## Pt<sub>6</sub>PdNi<sub>8</sub> (space group C2/m, no. 12), neutral nickel on the platinum site (NiPt) (site 1 of 2), 30-atom cell, from the pure elements
r2SCAN results
energy of formation: 0.29 eV

## ordered Ga<sub>0.7</sub>Al<sub>0.3</sub> (space group P-1, no. 2), neutral gallium on the aluminum site (GaAl) (next to 2 Al and 10 Ga), 30-atom cell, Ga-rich
HSE06 results
remark: doubtful: it includes the strain energy of another functional's geometry
energy of formation: 0.25 eV

## TiPdNiAl (space group F-43m, no. 216), neutral vacancy on the titanium sublattice (VTi), 32-atom cell, from the pure elements
LDA results
remark: doubtful: it includes the strain energy of another functional's geometry
energy of formation: 1.92 eV

## ordered Mg<sub>0.375</sub>Cd<sub>0.125</sub>Zn<sub>0.5</sub>S (space group Cm, no. 8), neutral interstitial sulfur (S<sub>i</sub>), 32-atom cell, from the pure elements
PBEsol results
energy of formation: 1.48 eV